GGA-PBEsol predicts that SrAl4 in I4/mmm ((100) plane strained biaxially by +1.6%, remaining dimensions unchanged) has an electronic DOS in a window of about ±0.2 eV centered on the Fermi energy of 0.272 states/eV per atom, a strain energy of 4.454 meV/atom and a mean in-plane stress σ_∥ (positive = tensile) of 2.055 GPa.